Calculated properties

| Compound | System | Method | Remark | log10 of the net turnover frequency in s⁻¹ at 150 °C, neglecting competing reactions | log10 of the net turnover frequency in s⁻¹ at 250 °C, neglecting competing reactions | log10 of the net turnover frequency in s⁻¹ at 350 °C, neglecting competing reactions |
|---|---|---|---|---|---|---|
| amorphous SiO2 with 4.1 OH per nm² | reaction [C11H19O2]* + Ru(EtCp)2 → EtCp* + [C11H19O2]Ru(EtCp)* (Ru(EtCp)2 = bis(ethylcyclopentadienyl)ruthenium) at a full inhibitor layer of 2,2,6,6-tetramethyl-3,5-heptanedione (enol) (bound by Hthd + OH* → C11H19O2* + H2O; 1.4 per nm²), less one molecule per cell,, 1.45 nm² cell, gas at 10 Pa | transition-state theory on ωB97M-V//r²SCAN+rVV10 | not checked against measurements; from a constrained structure, not a true saddle; one patch of a glass that a learned potential made; the final products' energy is unknown; the slab has a lower form; with estimated vibrations | -65.5 | -53.2 | -44.8 |